The reaction Hf(NMe2)4 → Hf(NMe2)3* + NMe2* (Hf(NMe2)4 = tetrakis(dimethylamido)hafnium) at a full inhibitor layer of butanethiol (bound by BuSH → C4H9S* + ½ H2; 5.3 per nm²) on 0.50 ML O/W(110) in the (2×1) phase (3-fold hollow sites) (lateral cell area 1.70 nm², under 10 Pa of gas) was studied in transition-state theory on optB88-vdW//r2SCAN+rVV10 (remark: not checked against measurements; from a constrained structure, not a true saddle; the final products' energy is unknown; with estimated vibrations), where its log₁₀ of the net reaction rate per surface site (s⁻¹) at 150 °C, side reactions ignored equals -73.2, its log₁₀ of the net reaction rate per surface site (s⁻¹) at 250 °C, side reactions ignored equals -60.6 and its log₁₀ of the net reaction rate per surface site (s⁻¹) at 350 °C, side reactions ignored equals -52.0.